Computed values

Within DFT (LDA), the neutral Au self-interstitial in Sr2Au3Zn4Al in #115 (supercell of 30 atoms) is found to have a density of states within about 0.4 eV of the Fermi level of 0.439 states/eV per atom.

The (101) facet of La5In3 in #140 (film 5.5 angstroms in thickness) was studied in HISS, where its density of states within about 0.2 eV of the Fermi level equals 0.723 states/eV per atom.

Cd incorporated on the Zn sublattice in YHfZn2 in #123 (sublattice concentration 1/16) was studied in r2SCAN+rVV10, where its substitution energy equals 0.4 eV.

The (010) facet of Pd4Ni2Ge2Si in #38 (film 5.4 angstroms in thickness) was studied in HISS, where its calculated band gap equals 0.0 eV.